formula  symmetry  case  method  remark  result
GeSiC2  P-6m2  Bi substituting for Ge, 1 in 9  rev-vdW-DF2  -  total magnetization of the cell 0.973 μB; maximum spin magnetic moment on a single atom 0.090 μB
HfSSe  P2/m  Nb substituting for Hf (next to 4 S and 2 Se), under -3% of biaxial strain in the (100) plane ({0001} on the underlying hexagonal axes), 1 in 8  LDA  doubtful  total magnetization of the cell 0.255 μB; maximum spin magnetic moment on a single atom 0.063 μB
GeSi₅N₈  I4̄  neutral vacant nitrogen site (Va(N)) (next to 1 Ge and 2 Si), calculated in a cell of 28 atoms  LDA  -  total magnetization of the cell 1 μB; maximum spin magnetic moment on a single atom 0.384 μB
Mo4S2Se3Te3  P3m1  neutral S vacancy (site 2 of 2), 36-atom cell  rev-vdW-DF2  doubtful  total magnetization of the cell 0.144 μB; maximum spin magnetic moment on a single atom 0.036 μB
rock-salt lead monoselenide  Fm3̄m  neutral vacant lead site (Va(Pb)), calculated in a cell of 32 atoms  PBE  doubtful  total magnetization of the cell 0.297 μB; maximum spin magnetic moment on a single atom 0.015 μB
InGaAs₂  P3m1  neutral vacant indium site (Va(In)) (site 1 of 3), calculated in a cell of 48 atoms  revPBE+D3(BJ)  doubtful  total magnetization of the cell 1.08 μB
SiGe  Pmc2₁  neutral vacant silicon site (Va(Si)) (next to 3 Ge and 1 Si), calculated in a cell of 24 atoms  LDA  -  total magnetization of the cell 0.000 μB; maximum spin magnetic moment on a single atom 0.000 μB
GeSiO₄  I4̄  silicon-site boron (B(Si)), on 1 of 5 sublattice sites  PBEsol+D3  -  total magnetization of the cell 1 μB; maximum spin magnetic moment on a single atom 0.241 μB